Calculated properties

monoclinic HfO2 (P2_1/c), Ta(Hf) center, charge state 0, total spin 1/2, approximate point group C1 by r2SCAN on HSE06 geometries -> N↑ − N↓ summed over all Hf atoms 0.10 electrons, N↑ − N↓ summed over all O atoms 0.25 electrons, N↑ − N↓ summed over all Ta atoms 0.65 electrons